DFT results

ωB97M-V//r2SCAN+rVV10 run on amorphous HfO2 with 6.7 OH per nm², carrying the product of O-H* + MoCp2H2 → O-MoH(C5H5)2* + H2, reaction MoH(C5H5)2* + H2 → MoH2(C5H5)* + CpH, 1.19 nm² cell (remark: not checked against measurements; a lower path may exist; one patch of a glass that a learned potential made; the reference surface relaxed to a lower form) finished: activation energy E_a referenced to the adsorbed state = 2.21 eV, E_TS relative to the separated reactants = 2.08 eV
r2SCAN+rVV10 run on bare W(110) surface, HfCl4 adsorbed on a full inhibitor layer of CF3C2H4SH (bound by CF3C2H4SH → C3H4SF3* + ½ H2; 6.1 per nm²), lateral cell area: 1.48 nm² finished: minimum Cl(molecule)–F(inhibitor) distance = 3.29 Å, precursor Hf height relative to the top of the undisturbed layer (highest heavy atom) = 3.0 Å, net Bader charge on the adsorbed molecule = 0.03 e
transition-state theory on optB88-vdW//r2SCAN+rVV10 run on TiN(111) with a full layer of O in the places of the next N, and H on one O in three, carrying the product of O-H* + MoF6 → O-MoF5* + HF, reaction MoF5* + H2 → MoHF4* + HF, 10 Pa gas pressure, 0.93 nm² cell (remark: not checked against measurements) finished: log10 of the site-normalized net reaction rate in s⁻¹ at 150 °C, with competing channels neglected = -16.0, log10 of the site-normalized net reaction rate in s⁻¹ at 250 °C, with competing channels neglected = -12.6, log10 of the site-normalized net reaction rate in s⁻¹ at 350 °C, with competing channels neglected = -10.2, log10 of the site-normalized net reaction rate in s⁻¹ at 450 °C, with competing channels neglected = -8.5
transition-state theory on HSE06-D3(BJ)//r2SCAN+rVV10 run on (101) face of α-cristobalite (SiO2) bearing 4.9 silicon–hydrogen bonds per square nanometer, Mo(CO)6 adsorbed, lateral cell area: 1.63 nm² (remark: not checked against measurements) finished: log10[k_des,mol (s⁻¹)] at 150 °C = 11.7, log10[k_des,mol (s⁻¹)] at 250 °C = 12.7